{"compound": "Hf2Rh5Al", "space_group": "Pbam", "method": "DFT (r2SCAN)", "density of states at the Fermi level [per eV per atom]": 0.53}
{"compound": "tetragonal Pt5 Sc4 Sr1", "space_group": "P4/mmm", "method": "DFT (r2SCAN)", "density of states at the Fermi level [per eV per atom]": 0.48}
{"compound": "La6FeBi2", "space_group": "Fm-3m", "method": "r2SCAN+rVV10", "density of states at the Fermi level [per eV per atom]": 0.59}
{"compound": "tetragonal Hf4 Ir3 Ni1", "space_group": "I4/mmm", "method": "DFT (r2SCAN)", "density of states at the Fermi level [per eV per atom]": 0.74}
{"compound": "hexagonal Sb1 Te3 Ti3", "space_group": "P6₃/m", "method": "r2SCAN+rVV10", "density of states at the Fermi level [per eV per atom]": 0.39}
{"compound": "orthorhombic C2 Mn3", "space_group": "Pnma", "method": "DFT (r2SCAN)", "density of states at the Fermi level [per eV per atom]": 0.46}
{"compound": "Rh2SnAs", "space_group": "P21/c", "method": "DFT (r2SCAN)", "density of states at the Fermi level [per eV per atom]": 0.18}
{"compound": "AgTe3", "space_group": "Im-3m", "method": "r2SCAN+rVV10", "density of states at the Fermi level [per eV per atom]": 0.61}
{"compound": "YHfFe10", "space_group": "Pmmm", "method": "DFT (r2SCAN)", "density of states at the Fermi level [per eV per atom]": 0.53}
{"compound": "Ba3Ru2TaO9", "space_group": "P63/mmc", "method": "DFT (r2SCAN)", "density of states at the Fermi level [per eV per atom]": 0.24}
{"compound": "tetragonal Bi1 In1 N1 Sr2", "space_group": "P4/mmm", "method": "r2SCAN+rVV10", "density of states at the Fermi level [per eV per atom]": 0.15}
{"compound": "rhombohedral Ce3 K4 Li1 Se8", "space_group": "R3̄m", "method": "r2SCAN+rVV10", "density of states at the Fermi level [per eV per atom]": 0.92}